formula & case & method & remark & result \\
\hline
antiparallel bilayer of InSe in AbbA CbbC stacking & sites labeled bottom to top, uppercase for anions and lowercase for cations & DFT-LDA & not checked against measurements & energy relative to AbbA BaaB stacking -7.76 meV per unit cell; interlayer distance between facing atomic planes 2.791 Å; interlayer C-mode frequency (rigid-layer approximation) 16.1 cm^-1; rigid-layer breathing mode frequency 23.4 cm^-1 \\
antiparallel bilayer of GaS in AbbA CbbC stacking & sites labeled bottom to top, uppercase for anions and lowercase for cations & optB86b-vdW & not checked against measurements; sensitive to the choice of valence shells & energy relative to AbbA BaaB stacking -0.44 meV per unit cell; interlayer distance between facing atomic planes 3.104 Å \\
bilayer of GaSe-type In2SSe (Se-In-In-S from the bottom) on InSe in AbbA AccA stacking & sites labeled bottom to top, uppercase for anions and lowercase for cations, strained to the same lattice parameter & HSE06-D3(BJ) on r²SCAN+rVV10 geometries & not checked against measurements; sensitive to the layer spacing, which this method didn't relax & energy relative to AbbA BaaB stacking 125.16 meV per unit cell \\